Simulation summary

formula, symmetry, case, method, remark, result
tetragonal Ir4Rh5Ni(110) surface, P4/mmm, 7.6-Å-thick slab, optPBE-vdW, doubtful: it includes the strain energy of another functional's geometry, surface energy 2.72 J/m2
orthorhombic ordered Cd0.5Zn0.5Te(110) surface, Pmc21, 7.7-Å-thick slab, PET-OMAD-S (machine-learned potential), -, surface energy 0.24 J/m2
tetragonal FeRhCo2, I-4m2, -, PET-OMat-S (machine-learned potential), -, formation energy 0.03 eV/atom
L12 Ni3Ge, Pm-3m, "manganese replacing germanium, 1/8 substitution", HSE06 hybrid DFT, -, N(E) within ~0.4 eV of EF 0.242 states/eV per atom; spin polarization around the Fermi energy 16.80 %; total magnetic moment per cell 11.57 μB; maximum site-projected spin moment 3.997 μB
tetragonal Fe3Pt(100) surface, I4/mmm, 3.7-Å-thick slab, HISS, "doubtful: the run may have ended in a false, metastable or unconverged electronic or spin state", N(E) within ~0.2 eV of EF 0.260 states/eV per atom; spin polarization around the Fermi energy -16.73 %; maximum site-projected spin moment 3.419 μB
monoclinic ZrSi2, C2/c, "lithium replacing silicon (next to 4 Si and 4 Zr), 1/20 substitution", r2SCAN+SOC, -, N(E) within ~0.4 eV of EF 0.226 states/eV per atom
tetragonal Ti5Se4, I4/m, "tellurium replacing selenium, 1/12 substitution", r2SCAN+SOC, doubtful: it includes the strain energy of another functional's geometry, substitution energy E_sub 1.10 eV
hexagonal Ti4C2SbP, P-6m2, -, r2SCAN+SOC, -, N(E) within ~0.2 eV of EF 0.481 states/eV per atom
Ta5VCN5, P3m1, "Sn substituting for V, 1 in 4", r2SCAN+rVV10+SOC, doubtful: it includes the strain energy of another functional's geometry, substitution energy E_sub 5.53 eV
orthorhombic Sr2HfS4(100) surface, Pbam, 7.3-Å-thick slab, DFT (PBEsol), -, EA 3.23 eV
tetragonal Ta2Co, I4/mcm, "iron replacing cobalt, 1/8 substitution", HSE06 hybrid DFT, -, N(E) within ~0.4 eV of EF 0.647 states/eV per atom
monoclinic Hf2SnS4Se2, Cm, "neutral hafnium monovacancy (site 2 of 2), 27-atom supercell", M06-HF, -, computed maximum gap around the Fermi energy 5.880 eV; computed energy separation between the highest filled and lowest empty states 5.880 eV
tetragonal TaRhCoZn(100) surface, I-4m2, 8.0-Å-thick slab, HSE06 hybrid DFT, -, electron work function 4.57 eV
Ca4Pd2N, I4/mmm, "(100) surface, 7.0 Å film", HSE06 hybrid DFT, -, electron work function 2.74 eV
Tl2MnBrCl5, I4mm, -, r2SCAN meta-GGA, -, maximum site-projected spin moment 3.007 μB; alloy formation enthalpy from the Fm-3m parent compounds Tl2MnBr6 and Tl2MnCl6 1.608 meV per atom
BaSO4, Pnma, "(100) surface, 13.3 Å film", DFT-LDA, doubtful: it includes the strain energy of another functional's geometry, surface energy 0.70 J/m2
Ba2GaTe4, P21/m, "P substituting for Te (site 2 of 3), 1 in 16", HSE06 hybrid DFT, "doubtful: the k-mesh, or the interpolation on it, may be too coarse", N(E) within ~0.4 eV of EF 0.230 states/eV per atom
cubic Cs2KIrF6(110) surface, Fm-3m, 6.4-Å-thick slab, HSE06 hybrid DFT, -, computed Eg (direct) 3.396 eV
monoclinic V2IrTe6(010) surface, C2/m, 5.9-Å-thick slab, DFT (PBEsol), -, surface energy 0.81 J/m2
rhombohedral Ta2W3Mo2, R-3m, -, MS1, -, N(E) within ~0.2 eV of EF 0.395 states/eV per atom
tetragonal V4MoRh5, P4/mmm, -, PET-OMat-S (machine-learned potential), -, Hill-averaged shear modulus GH 100.3 GPa; VRH Young's modulus 261.3 GPa; single-crystal elastic constant C11 400.9 GPa; single-crystal elastic constant C12 88.87 GPa; single-crystal elastic constant C13 167.6 GPa; single-crystal elastic constant C33 336.1 GPa
rhombohedral LaH2I, R-3m, "two-dimensional structure, thickness of 2 layers", r2SCAN+rVV10, -, electron effective mass m* 1.34 m₀
trigonal K3ScTa2O9, P-3m1, "tungsten replacing tantalum, 1/6 substitution", DFT (PBEsol), -, N(E) within ~0.4 eV of EF 0.505 states/eV per atom
monoclinic Pt10NiPd, Cm, -, DFT (PBEsol), -, mean atomic volume 14.8 Å³ per atom
tetragonal Pd3Cu2(110) surface, P4/mmm, 7.7-Å-thick slab, HSE06 hybrid DFT, doubtful, N(E) within ~0.2 eV of EF 0.489 states/eV per atom
triclinic Ti10ON, P-1, -, OFR2, -, N(E) within ~0.4 eV of EF 0.832 states/eV per atom
rhombohedral NdOF(0001) surface, -, 6.5-Å-thick slab, DFT (PBEsol), -, ionisation energy 4.12 eV
C15 TaCr2, -, "copper replacing tantalum, 1/8 substitution", DFT (PBEsol), -, substitution energy E_sub 1.61 eV
tetragonal MgLa2Al7, P-4m2, "silicon replacing aluminum (site 2 of 5), 1/28 substitution", MS1, doubtful: it includes the strain energy of another functional's geometry, substitution energy E_sub 0.62 eV
Cs3CdBr5, I4/mcm, -, HISS, -, computed maximum gap around the Fermi energy 4.916 eV; computed energy separation between the highest filled and lowest empty states 4.916 eV
monoclinic Tl2ReCl2Br4(001) surface, C2/m, 5.9-Å-thick slab, r2SCAN meta-GGA, not the ground state, computed energy band gap 1.58 eV
tetragonal Li2SnF6, P42/mnm, "neutral interstitial hydrogen, 36-atom simulation cell, with respect to the elemental phases", SevenNet-l3i5 (machine-learned potential), doubtful, formation enthalpy 0.80 eV